Formula & System & Method & Remark & Result \\
\hline
the reaction RhCl(PF3)2* + Zn* → Rh(PF3)2* + ZnCl* on Rh(111) precovered with 15.9 Zn per nm² & 1.57 nm² cell & RPBE//rev-vdW-DF2 & it may split as it lands; the barrier may be too low, as DFT didn't follow the whole path; no saddle, as the path falls straight to the products; the top lies below the separated reactants or products & energy of the proposed path's top above the separately adsorbed reactants -0.13 eV \\
GaAs (gallium arsenide) & arsenic antisite on the gallium site paired with a boron substitutional on gallium, charge +2, Cs symmetry, local vibrational mode: the 3rd highest of 3 & PBEsol at r²SCAN's lattice & - & harmonic wavenumber (64-site cell, one k-point) 439 cm-1 \\
monoclinic hafnium oxide & indium substitutional on hafnium paired with an oxygen-site vacancy, charge -3, on the O site with 3 Hf at 2.04 to 2.14 Å, atom: O with 2 Hf at 2.02 to 2.08 Å and 1 In at 2.14 Å, 2.1 Å from the defect & r²SCAN & the vacancy's electrons may be shared out unevenly & Bader charge of O (ground state) -1.28 e; change in the Bader charge of O (from the perfect crystal) 0.01 e \\
AlN(0001), with three F for every four top Al atoms & C atom (bonded to O and 2 C; one of 2 alike) of intact adsorbed acetylacetone (enol), coverage 1.00 per nm² & r²SCAN on r²SCAN+rVV10 geometries & the slab has an unscreened polarization field; a bond of the surface opens; less sure, as electrons probably drifted into a level that the hole pulls down & Bader charge of C (with the core hole, counting its charge) -0.26 e; adsorbate's gain of Bader electrons with the core hole (which overstates the charge transfer) 0.20 \\